Calculated properties

PET-OMat-S (machine-learned potential) gives Ni3AgIn5 in I-4m2 an elastic constant C44 of 23.54 GPa, a Poisson's ratio (Hill average) of 0.338, a longitudinal speed of sound in a polycrystal of 3.763 km/s, a transverse speed of sound in a polycrystal of 1.862 km/s and an elastic Debye temperature of 230.2 K.

MACE-MPA-0 (machine-learned potential) predicts that SiGeO4 in I-4, #82 has an elastic constant C44 of 21.60 GPa, a Poisson's ratio (Hill average) of 0.151, a longitudinal speed of sound in a polycrystal of 4.653 km/s, a transverse speed of sound in a polycrystal of 2.983 km/s and an elastic Debye temperature of 385.0 K.

PET-OMat-S (machine-learned potential) gives NbZnGa in P63/mmc, #194 an elastic constant C44 of 93.84 GPa, a Poisson's ratio (Hill average) of 0.297, a longitudinal speed of sound in a polycrystal of 5.220 km/s, a transverse speed of sound in a polycrystal of 2.806 km/s and an elastic Debye temperature of 370.4 K.

PET-OMat-S (machine-learned potential) predicts that WNb5Al2 in P-4m2, #115 has an elastic constant C44 of 53.45 GPa, a Poisson's ratio (Hill average) of 0.341, a longitudinal speed of sound in a polycrystal of 5.282 km/s, a transverse speed of sound in a polycrystal of 2.593 km/s and an elastic Debye temperature of 335.2 K.